Q: What does DFT-r2SCAN give for a neutral Ge-on-Cu antisite (4-fold site) in La2Cu3PtGe4 [P-4m2] (30-atom cell)?
A: The mean outward shift of the defect site's first shell of neighbours is 0.102 Å and the largest shift of a host atom is 0.109 Å.

Q: What does DFT (LDA) give for trigonal Pd3 Pt1 Te8 [No. 164]?
A: The density of states within about 0.4 eV of the Fermi level is 0.460 states/eV per atom.

Task: estimate the r²SCAN+rVV10 result for a nanosheet of triclinic Au1 Co1 F6 [No. 2] (1L).
Answer: largest spin moment on one atom 3.008 μB

Q: What does TASK give for a (100)-oriented film of Cd1 K2 Si1 Te4 (with a thickness of about 13 Å, orientation given in the ordered crystal's own axes)?
A: The electron affinity is 3.27 eV.

Task: estimate the r²SCAN+SOC result for neutral tin on the bismuth site (Sn_Bi) in tetragonal Bi2 In9 Sn1 [No. 123] (supercell of 24 atoms) (remark: doubtful: the cells may differ in a second way, such as a distortion that only some of them made, so their differences needn't come from the stated change).
Answer: density of states within about 0.4 eV of the Fermi level 0.452 states/eV per atom

Task: estimate the DFT-PBEsol result for tetragonal Co5 Rh1 Ti2 [No. 139].
Answer: lattice constant a 5.062 Å and lattice constant c 7.173 Å

Q: What does DFT-r2SCAN give for the (100) surface of InTaO4 [Cmmm] (13.5 Å film)?
A: The surface energy is 2.19 J/m2.

Task: estimate the DFT-HSE06 result for tetragonal Cu1 Hf4 Pd1 [No. 123].
Answer: calculated band gap 0.00 eV

Q: What does optB86b-vdW give for a neutral molybdenum vacancy (V_Mo) (site 1 of 2) in trigonal C6 Cr3 Mo2 W1 [No. 156] (supercell of 48 atoms)?
A: The density of states within about 0.4 eV of the Fermi level is 0.346 states/eV per atom.

Task: estimate the PET-OMat-S (machine-learned potential) result for neutral phosphorus on the arsenic site (P_As) in trigonal As1 B6 P2 Sb3 [No. 156] (48-atom cell, μ_i = μ_i(pure element)).
Answer: formation energy -0.52 eV

Q: What does revTPSS give for a neutral native magnesium interstitial (Mg_i) in tetragonal K1 Mg2 Na1 P2 [No. 99] (24-atom cell, μ_i = μ_i(pure element)) (remark: doubtful: it includes the strain energy of another functional's geometry)?
A: The formation energy is 2.72 eV.

Task: estimate the DFT-PBEsol result for the (110) surface of ZrTiSi4 [Pmma] (7.6 Å film).
Answer: surface energy 1.84 J/m2